DFT results

short-circuited Ru(0001)/Hf₀.₅Zr₀.₅O₂(001)/Ru(0001) capacitor with a polar Pca2_1 film, 8 cation planes thick, ordered alloy, hcp Ru strained to fit the film, abrupt single-domain model, polarization counted from cubic fluorite, at the interface that the polarization points away from by r²SCAN+rVV10 (remark: not checked against measurements; the electrode is strained by up to 5.9%) → areal density of contacts from the film's Hf to the electrode's Ru 12.6 per nm², shortest length of contacts from the film's Hf to the electrode's Ru 3.08 Å, mean length of contacts from the film's Hf to the electrode's Ru 3.54 Å